Al3Au2O6 (space group P-62m, no. 189) | DFT-r2SCAN | magnetic moment 0.02 Bohr magnetons per atom
SrLa3Cu2N4 (space group Amm2) | DFT-r2SCAN | magnetic moment 0.00 Bohr magnetons per atom
Pt4Br7F9 (space group P1) | r2SCAN+rVV10 | magnetic moment 0.00 Bohr magnetons per atom
V4P3S (space group P63/mmc) | DFT-r2SCAN | magnetic moment 0.03 Bohr magnetons per atom
PbMo2O8 (space group I-4) | r2SCAN+U | magnetic moment 0.00 Bohr magnetons per atom
F4OZn5 (space group I41/amd, no. 141) | DFT-r2SCAN | magnetic moment 0.00 Bohr magnetons per atom
Si4SrY3 (space group P21/m, no. 11) | DFT-r2SCAN | magnetic moment 0.00 Bohr magnetons per atom
rhombohedral perovskite CoLaO3 | DFT-r2SCAN | magnetic moment 0.00 Bohr magnetons per atom; vs observed: CoLaO3 (phase not stated): saturation moment per atom 0.12 μB (10 K, tensile-strained epitaxial film on LSAT(110), magnetization curve)
Ba5Bi2Te2 (space group P21/c, no. 14) | r2SCAN+rVV10 | magnetic moment 0.00 Bohr magnetons per atom
CuNb4Se8 (space group C2/m, no. 12) | r2SCAN+rVV10 | magnetic moment 0.00 Bohr magnetons per atom
B4Co11Zr3 (space group P6/mmm, no. 191) | DFT-r2SCAN | magnetic moment 0.00 Bohr magnetons per atom
Co(H2PO2)Cl·H2O (space group Pbca) | r2SCAN+U+rVV10 | magnetic moment 0.00 Bohr magnetons per atom
Fe3Mn2Zn (space group P4/mmm, no. 123) | DFT-r2SCAN (remark: the magnetic order is undecided) | magnetic moment 0.00 Bohr magnetons per atom
Ti5Hg3B4CN (space group P3m1) | DFT-r2SCAN | magnetic moment 0.00 Bohr magnetons per atom
La5RhTe4 (space group P-42m, no. 111) | r2SCAN+rVV10 | magnetic moment 0.00 Bohr magnetons per atom
La2Sb2SnTe3 (space group P4/nmm, no. 129) | DFT-PBEsol | magnetic moment 0.00 Bohr magnetons per atom